formula & space group & case & theory & result \\
\hline
ReTeSe & - & isolated sheet & PBEsol & avg. NN distance r$_{NN}$ 2.592 angstrom; vertical distance between the top and bottom atoms 3.979 angstrom; cell parameter a 3.215 angstrom; b 5.552 angstrom; mean bond length between the Re site and its 6 nearest neighbours 2.626 angstrom \\
cubic perovskite KZnF3 & Pm-3m & -2.4% uniaxial strain along [001], other dimensions held & PBE & avg. NN distance r$_{NN}$ 2.208 angstrom; minimum distance from F to its nearest neighbors 2.014 angstrom; longest center-to-vertex distance in the F coordination polyhedron 2.064 angstrom \\
Ga3AlN2As2 & Cm & on the lattice of Ga3AlN2P2 & PBEsol & avg. NN distance r$_{NN}$ 2.030 angstrom; mean bond length between the As site and its 4 nearest neighbours 2.355 angstrom \\
β-tridymite SiO$_{2}$ & P6$_{3}$/mmc & [1$\bar{1}$00]–[11$\bar{2}$0] shear strain: +1.5% & PBEsol & avg. NN distance r$_{NN}$ 1.609 angstrom; minimum distance from O to its nearest neighbors 1.608 angstrom; longest center-to-vertex distance in the O coordination polyhedron 1.612 angstrom \\